formula & case & functional & remark & result \\
\hline
OH-covered a-SiO₂ with 4.1 OH nm⁻² & reaction O-H* + (O)2Sn(NMe2)2* → (O)3Sn(NMe2)* + HNMe2 (later ligand exchange; following O-H* + Sn(NMe2)4 → O-Sn(NMe2)3* + HNMe2 and then O-H* + O-Sn(NMe2)3* → (O)2Sn(NMe2)2* + HNMe2; the grafted Sn is bonded to two O of the surface), 1.45 nm² supercell & r²SCAN+rVV10 & one patch of a glass that a learned potential made & zero-point correction to the activation barrier -0.06 eV \\
CH₃-terminated Si(111) (one CH₃ per top-layer Si) & etch step (*Si)3Si(CH3) + HF(g) + H2O(g) → (*Si)2SiF(CH3) + *SiH + H2O(g) (HF breaking the Si-Si back bond, with H2O as the proton's relay), cell area 1.15 nm² & r²SCAN+rVV10 & - & ΔZPE‡ (relative to the adsorbed state) -0.07 eV; ZPE correction to ETS (referenced to the separated reactants) 0.06 eV; zero-point vibrational energy (ZPVE) correction to the coadsorption energy of the two unreacted molecules 0.14 eV; zero-point energy correction to the reaction energy from separated reactants to separated products 0.05 eV \\